the reaction RhCl(CO)2* → RhCl(CO)* + CO* on Rh(111) precovered with 5.0 C2H5 per nm², 1.01 nm² cell
functional: rev-vdW-DF2
remark: the saddle has no imaginary mode on a rigid slab
Rh-O distance in the transition state (breaking bond): 2.40 Å
net Bader charge on the adsorbate in the transition state: -0.78 e
zero-point correction to the forward barrier: -0.03 eV